Calculated properties

| crystal | space group | case | method | surface energy [J/m2] |
|---|---|---|---|---|
| tetragonal InTl4Br5(110) surface | I4/m | 22.0 Å thick film | DFT (r2SCAN) | 0.11 |